{"compound": "RbCuGaF6", "space_group": "C2", "method": "r2SCAN", "volume per atom [Å³/atom]": 16.2}
{"compound": "KCdAuS2", "space_group": "P2/c", "method": "r²SCAN+rVV10", "volume per atom [Å³/atom]": 25.3}
{"compound": "Ga2GeSe", "space_group": "I-42d", "method": "r2SCAN", "volume per atom [Å³/atom]": 23.8}
{"compound": "NaLi3MnN3", "space_group": "R-3", "method": "r2SCAN", "volume per atom [Å³/atom]": 10.8}